First-principles data

| Crystal | System | Method | Remark | Energy relative to the AbBcBbA BaAcAaB stacking [meV per unit cell] | van der Waals gap (distance between facing atomic planes) [Å] | Electrostatic potential jump from the vacuum below to the vacuum above [mV] |
|---|---|---|---|---|---|---|
| bilayer of MoSiGeN4 (N-Si-N-Mo-N-Ge-N from the bottom) in AbBcBbA AcCbCcA stacking | sites lettered from the bottom, anions in capitals | DFT-LDA | not checked against measurements | 68.61 | 3.563 | -1030.6 |